Computed values

Q: What does r²SCAN give for the (10-12) surface of HfCrB4 [P6/mmm]?
A: The electron work function is 4.6 eV.

Task: estimate the r2SCAN+rVV10 result for the (1 0 0) surface plane of tetragonal MnNi6As [#123].
Answer: electron work function 4.6 eV

Task: estimate the r²SCAN result for the (130) surface of Hf2ZrO [Cmmm].
Answer: electron work function 4.2 eV

Q: What does r²SCAN give for the (0 2 1) surface plane of orthorhombic Cu2Al [#63]?
A: The electron work function is 4.7 eV.

Task: estimate the DFT-LDA result for the (1 1 1) surface plane of cubic Ti3PbC [#221].
Answer: electron work function 4.7 eV

Task: estimate the r²SCAN result for the (10-12) surface plane of hexagonal Zr2SnN [#194].
Answer: electron work function 3.6 eV

Q: What does r²SCAN give for the (0 1 0) surface plane of orthorhombic Mn2CoSn [#44]?
A: The electron work function is 4.4 eV.

Task: estimate the r²SCAN result for the (4 0 1) surface plane of monoclinic TlSb [#12].
Answer: electron work function 3.8 eV

Q: What does r²SCAN give for the (1 0 0) surface plane of tetragonal Pr4SnTe3 [#139]?
A: The electron work function is 3.1 eV.

Q: What does r²SCAN give for the (1 1 6) surface plane of ω-RhCu2Al7?
A: The electron work function is 4.3 eV.

Q: What does r²SCAN give for the (1 1 4) surface plane of orthorhombic Sc3Cu4Ge4 [#71]?
A: The electron work function is 4.3 eV.

Task: estimate the r2SCAN+rVV10 result for the (1 0 3) surface plane of orthorhombic LiSn2Te3 [#71].
Answer: electron work function 4.8 eV

Q: What does r²SCAN give for the (3 2 1) surface plane of tetragonal Hf2Pd [#140]?
A: The electron work function is 3.9 eV.

Q: What does r²SCAN give for the (210) surface of orthorhombic TiNiSi [Pnma] (no spin)?
A: The electron work function is 4.6 eV.

Task: estimate the r²SCAN result for the (201) surface of Fe5Co [P4/mmm].
Answer: electron work function 3.9 eV

Task: estimate the r²SCAN result for the (1 1 1) surface plane of tetragonal NdPd2Sn2 [#129].
Answer: electron work function 4.0 eV

Q: What does r²SCAN give for the (1 0 1) surface plane of tetragonal TaAl [#123]?
A: The electron work function is 4.7 eV.

Task: estimate the r²SCAN result for the (1 0 0) surface plane of β-La.
Answer: electron work function 2.7 eV
When La (phase not stated) is measured, the work function is 3.3 eV (thermionic).

Task: estimate the r²SCAN result for the (1 0 3) surface plane of tetragonal VFe4Co [#123].
Answer: electron work function 4.8 eV

Task: estimate the r2SCAN+rVV10 result for the (01-12) surface plane of rhombohedral Fe12As5 [#155].
Answer: electron work function 4.2 eV

Q: What does r²SCAN give for the (1 0 0) surface plane of cubic MnSb3 [#204]?
A: The electron work function is 4.8 eV.

Q: What does r2SCAN+rVV10 give for the (0001) surface plane of rhombohedral SrCu4As2 [#166]?
A: The electron work function is 2.5 eV.

Q: What does r²SCAN give for the (100) surface of Co3Ga2Ge [Cmmm]?
A: The electron work function is 4.7 eV.

Task: estimate the r2SCAN+rVV10 result for the (10-12) surface plane of hexagonal Ti3SiC2 [#194].
Answer: electron work function 3.6 eV
In the lab, Ti3SiC2 (P63/mmc) shows a work function of 5.07 eV.